Calculations on Si substituting for C in YScCS (R3m) (1 in 13) with HSE06 hybrid DFT (remark: doubtful: it includes the strain energy of another functional's geometry) yield a ΔE_sub of 1.18 eV.